At the PBEsol on HSE06 geometries level, Sr on Hf's site next to a vacancy of O in monoclinic HfO2 [P21/c] (charge -1, spin 1/2, on the O site with 3 Hf at a mean 2.08 Å, about C1 symmetry) shows a spin population summed over all Hf atoms of 0.52 electrons, a spin population summed over all O atoms of 0.32 electrons and a spin population summed over all Sr atoms of 0.15 electrons.
At the DFT (LDA) level, antipolar orthorhombic (Pbca) HfO2 doped with 6.25 cat.% Sc, charge-compensated by oxygen vacancies on 1.56% of the O sites (epitaxial constraint: polar phase (001), biaxial strain -2%, orientation of lowest energy for this phase, 1 SQS, Hf30Sc2O63) (remark: not checked against measurements) shows a total energy difference with respect to the Pca2_1 ferroelectric film of -47.3 meV per formula unit.
At the DFT-r2SCAN level, a N–N defect pair (N_C–N_i) in 4H-CSi [P63mc] (at a cubic (k) C lattice site, total spin moment 0 μB in the +2 charge state and 1 μB in the +1 charge state) (remark: the pair isn't bound at some charges) shows a total mass-weighted distortion ΔQ (+2/+1) of 0.78 amu^½ Å and a largest atomic displacement between the +2 and +1 charge states of 0.09 Å.
According to PBEsol ΔSCF on r²SCAN+rVV10 geometries, an S atom (in C2H5S; bonded to C, and to C of the surface; accepting an H bond from O) of reacted EtSH (split into C3H8S (with CH3 from the slab, with no bond to the surface) and H (on O)) on α-cristobalite SiO2(101) with 4.9 OCH3 per nm² (coverage 0.61 per nm²) (remark: its lab check passed, but had no case like this; other products may be lower) has a BE(S 2p3/2) relative to E_vac of the surface prior to adsorption (single-line experimental calibration) of 168.18 eV.
According to DFT-HSE06, a Nb–Si defect pair (NbZr–SiZr) in monoclinic O2Zr [P21/c] (charge 0, spin 1/2, about C1 symmetry, nucleus: Si with 4 O at 1.64 to 1.72 Å, part of the defect, 3.8 Å from the atom with the most spin) has an atomic spin population (Voronoi partitioning) of 0.001 electrons.
At the harmonic transition-state theory on RPBE//rev-vdW-DF2 level, the reaction Rh(EtCp)* → Rh(cyclo[C(CHCH3)CHCHCHCH])* + H* on Rh(100) shows a lg(k_fwd/s⁻¹) at 200 °C of 3.3, a lg(k_fwd/s⁻¹) at 300 °C of 5.0 and a lg(k_fwd/s⁻¹) at 400 °C of 6.2.
At the r²SCAN ΔSCF on r²SCAN+rVV10 geometries level, an O atom (in C5HF6O2; bonded to C, and to Y of the surface; one of 2 alike) of reacted hexafluoroacetylacetone (enol) (split into C5HF6O2 (on Y) and H (on O)) on hydroxyl-terminated bixbyite Y2O3(111) with 3.1 bridging OH groups per square nanometer (surface coverage 0.52 nm⁻²) (remark: its lab check passed, but had no case like this; other products may be lower; less sure, as electrons probably drifted into a level that the hole pulls down) shows a BE(O 1s) relative to E_vac of the surface prior to adsorption (single-line experimental calibration) of 536.23 eV, an O 1s binding energy shift relative to the substrate peak of 3.34 eV and a final-state contribution to the O 1s core-level shift relative to the substrate peak of 0.81 eV.
According to PBEsol ΔSCF on r²SCAN+rVV10 geometries, a Cl atom (bonded to Mo, and to Ti of the surface; one of 4 alike) of intact adsorbed MoCl5 on bare C54-TiSi2(001) (coverage 0.64 per nm²) (remark: its lab check passed, but had no case like this; the thin slab distorts; the surface is metastable, as it has a lower form; at best metastable, as a reacted form is lower) has a Cl 2p3/2 BE (vs. EF, one-point calibration to experiment) of 198.64 eV.
At the DFT-PBEsol level, the band of the bend of OH bonded to two Al (the 2nd highest in wavenumber of 3 such; 2 modes per cell) at the reacting site before the step O-H* + SiPh(OMe)3 → O-SiPh(OMe)2* + MeOH on hydroxylated α-Al2O3(0001) slab bearing 15.3 bridging OH per square nanometer of surface (cell covering 1.4 square nanometres) (remark: not checked against measurements; less sure, as it couples to atoms that were held) shows a surface-normal component of the infrared intensity per cell of 5.7 km/mol.
At the LC-ωPBE-D3(BJ)/SMD//B3LYP-D4 level, the aqueous-phase reaction Si(OSiH3)2(OH)-OH + OH⁻ breaking the Si-O bond (cluster model of SiO2) (3 additional explicit water molecules, 1 M etchant, associative mechanism) (remark: this method missed its lab check) shows a Δ‡G at 25 °C (greatest increase from the reactants or any preceding local minimum) of 59.3 kJ/mol and a decadic logarithm of the Eyring–Polanyi rate per bond in s⁻¹ at 25 °C with etchant at 1 mol dm⁻³ of 2.4.
According to DFT-HSE06, a vacant O site with F introduced at the defect near the boundary between Al2O3 and (001)-oriented Ge (in amorphous Al2O3, 0.4 Å from interface 1, where the upper (001) face of Ge meets Al2O3) (remark: one site in one model; includes a wider rearrangement of the stack; its depth differs with its charge; this method missed its lab check) has an energy of the +1/-1 charge transition level above the valence-band maximum of germanium of 0.41 eV.
According to ωB97X-D3(BJ), the gas-phase ligand-exchange TS for TaHCl4 + SiH4 → TaH2Cl3 + SiH3Cl (on the singlet surface) has a magnitude of ν_imag of 262 1/cm, an additional inter-reactant Ta–Si bond distance of 3.17 Å, a Mayer bond order of the additional Ta–Si bond between the two reactants of 0.20 and a Hirshfeld charge of the first reactant fragment of 0.01 e.
At the r²SCAN+rVV10 level, the reaction H2S → SH* + H* (dissociative adsorption) on InP(110) surface, no adsorbates or surface termination groups (cell cross-section 1.47 nm² parallel to the surface) shows a d(H-P) of the new bond, product of 1.42 Å and a d(S-In) of the new bond, product of 2.43 Å.
At the HSE06-D3(BJ)//r²SCAN+rVV10 with a CCSD(T) cluster correction level, the reaction Ga(CH3)2* + H* → GaCH3* + CH4(g) (elimination from an adsorbed fragment; the group's CH3 leaves with the other site's H) at the two atoms of one dimer (Ge-Ga(CH3)2 and Ge-H) on otherwise H-passivated Si(001)-(2 × 1) surface (calculated in a cell of 2.36 square nanometers) (remark: not checked against measurements) shows an Ea of 2.01 eV and a reverse barrier from the adsorbed products of 1.45 eV.
At the r²SCAN ΔSCF on r²SCAN+rVV10 geometries level, an Al atom (in AlCl; bonded to Cl, and to 3 N of the surface) of reacted AlCl3 (split into AlCl (on N) and 2 × Cl (on Si)) on bare β-Si3N4(10-10) (coverage 0.76 per nm²) (remark: its lab check passed, but had no case like this; its calibration, in a metal, may not carry over; other products may be lower) shows a BE(Al 2p3/2) relative to E_vac of the surface prior to adsorption (single-line experimental calibration) of 80.25 eV.
At the HISS level, Os incorporated on the Ti sublattice (OsTi) in rutile (O2Ti) (overall spin moment 2 μB when the defect charge is 0, 1 μB when it is -1) (remark: depends on the cell's size; such values missed their lab check) shows a Franck–Condon relaxation energy in charge state 0 after a vertical transition from charge state -1 of 0.78 eV, a dimensionless Huang–Rhys coupling constant S for the defect relaxing in charge state 0 from its charge -1 geometry of 13, an effective vibrational energy ħΩ of the charge 0 state along the 0/-1 configuration coordinate of 53 meV, a Franck–Condon relaxation energy in charge state -1 after a vertical transition from charge state 0 of 0.74 eV, a dimensionless Huang–Rhys coupling constant S for the defect relaxing in charge state -1 from its charge 0 geometry of 12 and an effective vibrational energy ħΩ of the charge -1 state along the 0/-1 configuration coordinate of 52 meV.
At the HSE06 ΔSCF on r²SCAN geometries level, an In atom (with a share of the trapped electrons; neighbours O at 2.12, 2.16, 2.31 and 2.39 Å; nearest metal Zn at 3.13 Å; 1.86 Å from the defect) at an O vacancy (charge 0; the missing O was bonded to 4 In; nearest metals In at 1.9 Å, In at 2.3 Å, In at 2.6 Å, In at 2.6 Å and In at 2.8 Å) in amorphous In-Ga-Zn oxide (In:Ga:Zn = 3:1:1) (remark: not checked against measurements; a learned potential made the glass; it may ionize in a larger cell) shows a ΔEB(In 3d) with respect to the pristine-film In average of -0.69 eV.
At the LAK ΔSCF on r²SCAN geometries level, an O atom (neighbours Zn at 1.95 Å (which has 3 O), Zn at 1.98 Å (4 O), Zn at 2.10 Å (3 O), In at 2.22 Å (6 O), Zn at 2.41 Å (4 O); 2.23 Å from the defect) at an O vacancy with one H 3.7 Å away (charge -1; as H on metal; the missing O was bonded to 4 Zn; the metals nearest to the vacant site are Zn at 1.3 Å, Zn at 1.7 Å, Zn at 1.7 Å, Zn at 2.8 Å and In at 3.3 Å) in amorphous In-Zn mixed oxide with a molar In-to-Zn ratio of 1:3 (remark: not checked against measurements; a learned potential made the glass; it may ionize in a larger cell; metals trap two of the electrons, and in HSE06 such forms are almost never as stable as charge +1; includes a lasting rearrangement of the glass; without the cell's charged background, about 0.2 eV higher per unit of positive charge) shows a ΔEB(O 1s) with respect to the pristine-film O average of -0.64 eV.
According to RPBE, CV [Fm-3m] has a unit cell dimension a of 4.179 Å. Experiment gives it a = 4.182 Å (293 K).
According to ωB97M-V//ωB97X-D3(BJ), gaseous VCl3(NiPr2) (name: trichloro(diisopropylamido)vanadium) (remark: not checked against measurements) has a VEA of 2.51 eV and an adiabatic EA of 3.07 eV.
According to PBEsol on r²SCAN geometries, Sn on Ta's site in Ta2AlC [P63/mmc] (remark: not checked against measurements) has a heat of solution of tin (references: bulk Sn and bulk Ta) of 4.05 eV.
According to RPBE ΔSCF on r²SCAN+rVV10 geometries, a Co atom (in C2CoNO3; bonded to 2 C and N, and to 2 Ir of the surface) of reacted Co(CO)3(NO) (split into C2CoNO3 (on Ir) and CO (on Ir)) on clean Ir(111) (surface coverage 0.98 nm⁻²) (remark: not checked against measurements; other products may be lower; less sure for a transition metal in a compound) has a work-function-corrected Co 2p3/2 binding-energy shift (φ of the adsorbate-free surface added) relative to Co coordinated by N and 3 C in the free Co(CO)3(NO) molecule of -3.28 eV.
According to binary-encounter-Bethe (BEB) theory on G0W0 levels//ωB97X-D3(BJ), gaseous CoBr2 (name: cobalt dibromide) (remark: not checked against measurements) has a total electron ionization (EI) cross-section maximum of 11.3 Å² and an E(σ_max) for electron-impact ionization of 68 eV.
At the DD-PBE0 on HSE06 geometries level, a Sc–vacancy defect pair (ScMg–VMg) in periclase (MgO) (charge +1, spin 1, about C2v symmetry, nucleus: Sc with 6 O at 2.04 to 2.18 Å, part of the defect, 4.6 Å from the atom with the most spin) (remark: transition-metal guests' couplings missed their lab check; HSE06, which gave the structure, may spread the hole too far) shows an isotropic ⁴⁵Sc hyperfine coupling constant A_iso of -0.09 MHz and an anisotropic hyperfine constant b of ⁴⁵Sc (A∥ = a + 2b) of 0.14 MHz.